{"formula": "amorphous oxide of In and Ga in the atomic ratio 1:5", "case": "Ga atom (neighbours O at 1.84, 1.88, 1.94, 1.95 and 2.30 Å; nearest metal Ga at 2.81 Å; 4.32 Å from the defect) at an O vacancy with one H 3.0 Å away (charge 0; as H on metal; the missing O was bonded to 3 Ga; the metals nearest to the vacant site are Ga at 1.6 Å, Ga at 1.8 Å, Ga at 2.2 Å, Ga at 3.5 Å and Ga at 3.5 Å)", "xc": "HSE06 on r2SCAN geometries", "remark": "not checked against measurements; a learned potential made the glass; this method's Ga and In couplings were 30 to 70% too small in two measured radicals; the isotropic part lacks core polarization; this form is never the stable one in HSE06", "isotropic component of the ⁶⁹Ga hyperfine coupling tensor [MHz]": 62.3, "⁶⁹Ga hyperfine tensor eigenvalue closest to zero [MHz]": 59.9, "intermediate-magnitude principal component of the gallium-69 hyperfine interaction [MHz]": 60.4, "principal ⁶⁹Ga HFCC (largest in magnitude) [MHz]": 66.6}
{"formula": "bare Au(111)", "case": "ordered monolayer of the sulfonic acid C18H38O3S (R-SO3H → RSO3* + ½ H2, R = octadecyl), 3.92 molecules per nm², 2 per cell", "xc": "rev-vdW-DF2", "remark": "this kind of calculation missed its lab check; without the herringbone reconstruction", "d_SAM (top uncoated-surface atom to top adsorbate atom, excl. H) [Å]": 18.9}
{"formula": "surface reaction CHCHC* → CHC* + CH* over Al-terminated D0_23-ZrAl3(110)", "xc": "r2SCAN+rVV10//rev-vdW-DF2", "remark": "the same calculation in rev-vdW-DF2 missed its lab check", "ETS − EIS, with the adsorbed reactant as initial state [eV]": 1.34}
{"formula": "cubic Ir", "sg": "#225", "case": "(111) cleavage through a layer of interstitial H, H coverage of the plane 31.27 atoms nm⁻² or 2 per primitive 1×1 cell, no net cell charge, cleavage through a 2.22 Å interlayer gap", "xc": "r2SCAN", "remark": "the guests by themselves already part the crystal", "cohesive stress at a rigid separation of 0.25 Å [GPa]": 0.79, "cohesive stress at a rigid separation of 0.45 Å [GPa]": 1.10, "cohesive stress at a rigid separation of 0.58 Å [GPa]": 1.13, "cohesive stress at a rigid separation of 0.65 Å [GPa]": 1.13, "cohesive stress at a rigid separation of 0.9 Å [GPa]": 0.99, "cohesive stress at a rigid separation of 1.4 Å [GPa]": 0.59}
{"formula": "GaN", "case": "Si_Ga–Mn_Ga center, charge +1, spin 2, about Cs symmetry, nucleus: Ga with 4 N at 1.94 to 1.95 Å, 3.2 Å from the atom with the most spin, mean of 2 alike", "xc": "PBEsol on HSE06 geometries", "remark": "the isotropic part lacks core polarization", "isotropic hyperfine parameter a(⁶⁹Ga) [MHz]": 20.7, "anisotropic part (A∥ − a_iso)/2 of the ⁶⁹Ga hyperfine interaction [MHz]": 1.53}
{"formula": "cubic RhAl", "sg": "#221", "case": "vacancy-mediated migration of tantalum, substituting for Rh, as a complex with a vacant Rh site", "xc": "r2SCAN", "remark": "not checked against measurements", "impurity–vacancy binding energy (positive if attractive) [eV]": 0.16}
{"formula": "adsorbate-free α-Al2O3(0001)", "case": "band of the antisymmetric N-C stretch of CH3 bonded to N (one mode per cell) at the reacting site after the step SiMe3(NMe2) → SiMe3* + NMe2*, in-plane cell area of 1.4 nm²", "xc": "PBEsol", "remark": "other bonds also changed, which the equation doesn't show; the product may have lower forms", "average length of the stretching bonds [Å]": 1.441}
{"formula": "amorphous oxide of Ga and Zn in the atomic ratio 1:5", "case": "Zn atom (neighbours O at 1.89, 2.00, 2.01 and 2.14 Å; nearest metal Ga at 2.97 Å; 2.6 Å from the defect) at interstitial H (charge +1; as a hydroxyl; nearest metals Zn at 2.6 Å, Zn at 2.6 Å, Zn at 2.7 Å, Zn at 3.1 Å and Ga at 3.4 Å)", "xc": "HSE06 on r2SCAN geometries", "remark": "such values missed their lab check; a learned potential made the glass; includes a lasting rearrangement of the glass; the sign means little, as η is near 1", "⁶⁷Zn NQCC (C_Q) [MHz]": 22.5, "ηQ": 0.95}
{"formula": "regular Si-Si bond with added N near the interface of Si4O5N2 on Si(001)", "case": "0.1 Å deep in a-Si4O5N2, measured from interface 2", "xc": "HISS", "remark": "one site in one model; a lower state of another sort isn't counted; not checked against measurements", "energy released on binding a free N atom, with the defect in charge state 0 both before and after [eV]": 5.61, "energy required to remove N as a free atom with EF at the center of the Si bandgap [eV]": 5.61}
{"formula": "Mg and Si co-doped wurtzite Al0.67Sc0.33N (2.08% and 2.08% of cation sites, respectively)", "case": "stress-free, Al30Sc16SiMgN48 SQS supercell, one configuration, monodomain", "xc": "r2SCAN", "remark": "not checked against measurements", "elastic modulus C11 [GPa]": 309, "elastic modulus C12 [GPa]": 145, "elastic modulus C13 [GPa]": 130, "elastic modulus C33 [GPa]": 212, "elastic modulus C44 [GPa]": 101}
{"formula": "m-HfO2", "case": "In_Hf–C_O center, charge +3, on the O site with 3 Hf at 2.04 to 2.14 Å, atom: O with 1 C at 1.40 Å and 2 Hf at 2.13 to 2.18 Å, 1.4 Å from the defect", "xc": "r2SCAN ΔSCF", "remark": "such values missed their lab check", "O 1s BE shift referenced to the same crystallographic site in the pristine host [eV]": 2.44, "ΔEB(O 1s) relative to the perfect-crystal O site average [eV]": 2.19, "initial-state contribution to the O 1s core-level shift relative to the same site in the perfect crystal [eV]": 2.12, "final-state contribution to the O 1s core-level shift relative to the same site in the perfect crystal [eV]": 0.32}
{"formula": "bare Mo(110)", "case": "surface Mo atom (bonded to 10 Mo, and to 2 C and O of the adsorbate; 0.2 Å above the adsorbate-free surface's top heavy atom) beside the adsorbed product of the step CCTBA → CO* + C11H10Co2O5* (CCTBA dissociates at its Co-C bond), coverage 0.89 per nm²", "xc": "r2SCAN ΔSCF on r2SCAN+rVV10 geometries", "remark": "its lab check passed, but had no case like this; the product may have lower forms", "EB(Mo 3d5/2) (EF = 0, calibrated to one experimental line) [eV]": 227.92, "ΔBE(Mo 3d5/2) vs. the substrate peak [eV]": 0.02, "initial-state part of BE(Mo 3d5/2) − BE(substrate Mo 3d5/2) [eV]": 0.13, "final-state term of ΔEB(Mo 3d5/2) relative to the substrate peak [eV]": -0.11}
{"formula": "gaseous BMe2(tBu)", "case": "name: (tert-butyl)dimethylborane", "xc": "r2SCAN-D4//ωB97X-D3(BJ)", "remark": "this method's mean absolute error is over its lab check's limit", "ionisation energy (vertical) [eV]": 9.25}
{"formula": "amorphous oxide of In and Ga in the atomic ratio 1:2", "case": "In atom (with a share of the trapped electrons; neighbours O at 2.14, 2.20, 2.28, 2.34, 2.53 and 2.62 Å; nearest metal In at 2.69 Å; 2.66 Å from the defect) at interstitial H (charge -1; as a hydroxyl; nearest metals Ga at 2.4 Å, Ga at 2.6 Å, In at 2.7 Å, Ga at 2.9 Å and In at 2.9 Å)", "xc": "LAK ΔSCF on r2SCAN geometries", "remark": "not checked against measurements; a learned potential made the glass; metals trap two of the electrons, and in HSE06 such forms are almost never as stable as charge +1; includes a lasting rearrangement of the glass; without the cell's charged background, about 0.2 eV higher per unit of positive charge", "ΔBE(In 3d) relative to the In mean in the defect-free film [eV]": -0.23}
{"formula": "a-In–Ga–Zn–O with cation ratio In:Ga:Zn = 4:1:1", "case": "In atom (bonded to 5 O at 2.10 to 2.34 Å), defect-free quenched configuration #5", "xc": "r2SCAN", "remark": "such values missed their lab check, which had only other elements; a learned potential made the glass", "¹¹⁵In C_Q [MHz]": 192, "ηQ": 0.82}
{"formula": "amorphous InGaZnO4", "case": "O atom (bonded to 2 In, 1 Ga and 1 Zn; 3.46 Å from the defect) at an O vacancy with one H 4.2 Å away (charge -1; as H on metal; the missing O was bonded to 2 In, 1 Ga and 1 Zn; the metals nearest to the vacant site are In at 1.6 Å, In at 2.0 Å, Zn at 2.2 Å, Ga at 3.3 Å and Ga at 3.4 Å)", "xc": "r2SCAN", "remark": "not checked against measurements; a learned potential made the glass; metals trap two of the electrons, and in HSE06 such forms are almost never as stable as charge +1; without the cell's charged background, about 0.2 eV higher per unit of positive charge; with the core hole its sign may differ", "O 1s XPS binding energy shift (initial-state approximation) referenced to the mean of all O sites in the defect-free film [eV]": -0.30, "O 1s binding energy shift in the initial-state approximation, relative to the same atom without the defect [eV]": -0.24}
{"formula": "pristine AlN(10-10)", "case": "ordered monolayer of the carboxylic acid C12H24O2 (R-COOH → RCOO* + H*, R = undecyl, H* on a surface anion), 1-molecule cell, 3.24 molecules/nm²", "xc": "rev-vdW-DF2", "remark": "not checked against measurements", "SAM formation energy per molecule vs the unfunctionalized surface and gas-phase precursor (negative if exothermic) [eV]": -5.34, "monolayer formation energy per unit area from the uncoated surface and the gas (negative if favourable) [eV/nm²]": -17.3}
{"formula": "amorphous In-Ga-Zn oxide (In:Ga:Zn = 1:4:1)", "case": "O atom (bonded to 1 In, 1 Ga and 1 Zn; 2.97 Å from the defect) at an O vacancy holding two H (charge 0; as two H on metals; the missing O was bonded to 1 In, 1 Ga and 2 Zn; nearest metals Zn at 1.9 Å, Zn at 2.0 Å, In at 2.2 Å, Ga at 2.3 Å and Ga at 3.6 Å)", "xc": "LAK on r2SCAN geometries", "remark": "such values missed their lab check; a learned potential made the glass; includes a lasting rearrangement of the glass", "nuclear quadrupole coupling constant C_Q of ¹⁷O [MHz]": 5.06}
{"formula": "cubic Ni3Si", "sg": "#221", "case": "I_i defect, most stable site, I takes a site of Si and pushes that atom out, I next to 12 Ni, host Ni/Si displaced off the lattice sites, I taken from I2 gas", "xc": "r2SCAN", "remark": "not checked against measurements; the lowest interstitial has a host atom off its site, which may take a high barrier to reach; the whole cell distorts with the interstitial, so it may depend much on the cell's size; the small cell strains the interstitial, raising its energy", "energy of solution ΔE_sol (ZPE not included) [eV]": 7.89, "zero-point-corrected energy of solution ΔE_sol [eV]": 7.91}
{"formula": "OH-terminated α-cristobalite SiO2(101) with 4.9 OH nm⁻² as single silanols", "case": "reaction O-Si(NMe2)3* + NH3 → O-Si(NH2)(NMe2)2* + HNMe2 (co-reactant's ligand exchange; following O-H* + Si(NMe2)4 → O-Si(NMe2)3* + HNMe2; the grafted Si is bonded to one O of the surface), in-plane supercell area of 1.63 nm²", "xc": "HSE06-D3(BJ)//r2SCAN+rVV10", "remark": "not checked against measurements", "adsorption energy E_ads of the reactant (negative = exothermic) [eV]": -0.66, "energy of the separated products relative to the separated reactants [eV]": -0.07, "net energy change from isolated reactants to isolated products at the most favorable site examined [eV]": -0.16, "reaction energy ΔEr before product desorption, referenced to the separated reactants [eV]": -0.63, "gaseous product desorption energy [eV]": 0.56}
{"formula": "SiMeCl3 adsorbed on bare monoclinic ZrO2(-111)", "case": "intact molecule, surface coverage 0.75 nm^-2", "xc": "r2SCAN+rVV10", "remark": "not checked against measurements; at best metastable, as a reacted form is lower in r2SCAN+rVV10", "ΔE_ads (negative means binding) [eV]": -1.46}
{"formula": "clean Si(100)-p(2×2) asymmetric-dimer surface after addition of 10.2 Cl/nm²", "case": "one impact of a neutral 25 eV Xe atom, normal incidence aimed 1.55 Å from one Cl and 1.81 Å from another, these lying 0.7 Å and 1.9 Å below the top respectively, slab at 0 K", "xc": "r2SCAN+rVV10 on r2SCAN geometries", "remark": "not checked against measurements; one trajectory, not a mean", "E_final − E_initial (relaxed slab + outgoing species at rest vs. untouched slab + free projectile) [eV]": 3.01}
{"formula": "amorphous oxide of In and Ga in the atomic ratio 2:1", "case": "In atom (bonded to 6 O at 2.09 to 2.34 Å), defect-free quenched configuration #7", "xc": "r2SCAN", "remark": "such values missed their lab check, which had only other elements; a learned potential made the glass", "¹¹⁵In C_Q [MHz]": -200, "ηQ": 0.58}
{"formula": "pristine ZrN(100)", "case": "ordered monolayer of the phosphonic acid C18H39O3P (R-PO(OH)2 → RPO3H* + ½ H2, R = octadecyl), 1-molecule cell, 4.77 molecules/nm²", "xc": "r2SCAN+rVV10 on rev-vdW-DF2 geometries", "remark": "this kind of calculation missed its lab check; such changes were mostly too negative", "work function shift ΔΦ on coating [eV]": 0.29}